Bi2MgK4 (space group R-3m) was studied in HSE06 with spin-orbit coupling, where its excess of the least direct gap over the band gap by HSE06 with spin-orbit coupling equals 0.01 eV and its narrowing of HSE06's band gap by spin-orbit coupling equals 0.40 eV.
SnIn3Pt3PdTi4Li3 (space group R3m) was studied in HSE06 with spin-orbit coupling, where its excess of the least direct gap over the band gap by HSE06 with spin-orbit coupling equals 0.19 eV and its narrowing of HSE06's band gap by spin-orbit coupling equals 0.01 eV.
cristobalite-like GeSe2 (space group I-42d) was studied in HSE06 with spin-orbit coupling, where its excess of the least direct gap over the band gap by HSE06 with spin-orbit coupling equals 0.33 eV and its narrowing of HSE06's band gap by spin-orbit coupling equals 0.08 eV.
PbMg2As2 (space group Pnma) was studied in HSE06 with spin-orbit coupling, where its excess of the least direct gap over the band gap by HSE06 with spin-orbit coupling equals 0.10 eV and its narrowing of HSE06's band gap by spin-orbit coupling equals 0.15 eV.
ScAl3B4O12 (space group R32) was studied in HSE06 with spin-orbit coupling, where its excess of the least direct gap over the band gap by HSE06 with spin-orbit coupling equals 0.03 eV and its narrowing of HSE06's band gap by spin-orbit coupling equals 0.01 eV.
Within HSE06 with spin-orbit coupling, YAB (YAl3B4O12) is found to have an excess of the least direct gap over the band gap by HSE06 with spin-orbit coupling of 0.05 eV and a narrowing of HSE06's band gap by spin-orbit coupling of 0.00 eV.